{"compound": "hexagonal Ca₃V₂O₃S₄", "space_group": "P6₃", "method": "r2SCAN", "DOS-weighted average phonon frequency ωav [cm⁻¹]": 271, "Debye characteristic temperature from the first moment of the phonon spectrum [K]": 520, "largest gap in the vibrational density of states (VDOS) [cm⁻¹]": 313, "zero-point energy [meV/atom]": 50.4, "isochoric specific heat capacity (298 K) [J/g·K]": 0.637}
{"compound": "rhombohedral NiCo₃O₈", "space_group": "R-3m", "method": "r²SCAN+U+rVV10", "average phonon frequency of the Ni atoms [cm⁻¹]": 375, "average phonon frequency of the Co atoms [cm⁻¹]": 350, "average phonon frequency of the O atoms [cm⁻¹]": 515}